compound & space group & case & theory & mean NN distance [Å] & height difference between the highest and lowest nuclei in the film [Å] & shortest interatomic distance d$_{min}$ [Å] \\
\hline
(110)-oriented tetragonal InZrCN surface & P4/mmm & 9.3 Å thick & DFT (PBE) & 2.215 & 7.240 & 2.079 \\